Calculated properties

compound & space group & system & method & remark & work function φ [eV] \\
\hline
Zr$_2$Rh$_2$Ag (100) & P4/mbm & 7.5 Å film & DFT-r2SCAN & - & 3.66 \\
NiAu$_2$In & - & (100) surface slab, about 8 Å thick ({110} on the underlying tetragonal axes), with Ag for the outermost In & DFT-r2SCAN & - & 4.73 \\
Cs$_2$TaBr$_6$ (110) & Fm$\bar{3}$m & 7.5 Å film & rev-vdW-DF2 & - & 3.92 \\
PtGaSi (101) & P4/nmm & 10.1 Å film & MVS & - & 4.96 \\
Cu$_2$P (111) & Fm$\bar{3}$m & 6.2 Å film & DFT (LDA) & - & 5.42 \\
CaCu$_2$Si (11$\bar{2}$0) & R$\bar{3}$m & 8.1 Å film & DFT (LDA) & - & 4.11 \\
La$_4$AgAl (101) & P4/mmm & 10.9 Å film & DFT-HSE06 & - & 2.57 \\
Zr$_6$C$_2$N & - & (101) surface slab, about 10 Å thick ({301} on the underlying tetragonal axes), with Ge for the outermost C & DFT-HSE06 & doubtful: this k-mesh is coarse for a metal & 4.80 \\